Task: estimate the PBE+D3(BJ) result for trigonal tellurium (external pressure of 8 GPa).
Answer: lattice constant a 3.909 Å, lattice constant c 6.142 Å, density 7.822 g/cm³, mean distance to the nearest neighbour 2.977 Å, shortest distance from Te to its first shell of neighbours 2.977 Å and longest distance from Te to its first shell of neighbours 2.977 Å
In experiments on Te (A8, P3121) at ambient pressure, a = 4.46, c = 5.93 Å. In experiments on Te (hexagonal-rhombohedral, P3121) at ambient pressure, the density is 6.25 g/cm³.

Q: What does DFT (PBE) give for tetragonal CNNbZr in P4mm (+1.5% biaxial strain parallel to (001))?
A: The lattice constant a is 3.268 Å, the lattice constant c is 18.09 Å, the density is 7.225 g/cm³, the mean distance to the nearest neighbour is 2.241 Å, the shortest distance from N to its first shell of neighbours is 2.224 Å and the longest distance from N to its first shell of neighbours is 2.319 Å.